First-principles data

- Ga3InTe3Se [P3m1, No. 156], +1.5% isotropic strain within the (0001) plane: HSE06+D3 lowest optical phonon at the zone centre (negative if imaginary) 11.12 cm⁻¹
- Zr2ScMg [Pmm2, No. 25]: DFT (r2SCAN) volume 23.4 Å³ per atom
- HgPb4STe4 [R-3m, No. 166]: hybrid DFT (HSE06) theoretical band gap 0.41 eV
- Al3GaBP5 [R3m, No. 160], +2% equibiaxial strain in (0001), other strain components zero: vdW-DF-cx theoretical band gap 0.84 eV